Simulation summary

delafossite AgAlO₂ (R3̄m, No. 166), Hg_Ag, 1 in 7 by HSE (remark: doubtful: it includes the strain energy of another functional's geometry) -> substitution energy E_sub 1.41 eV
Au₃Ga₄La₂Mg (P4̄m2, No. 115), neutral Mgᵢ, 30-atom cell, from the pure elements by GGA-PBEsol -> ΔE_f 1.91 eV